PET-OMat-S (machine-learned potential) gives Cd3Hg2S2Te3 in Cm (remark: without LO-TO splitting) a highest zone-center phonon of 248 cm-1.

MACE-MPA-0 (machine-learned potential) predicts that rhombohedral CoAsO3 in R3c (remark: doubtful: it relaxed to a cell whose proportions differ from the given one's by over 8%; without LO-TO splitting) has a highest zone-center phonon of 619 cm-1.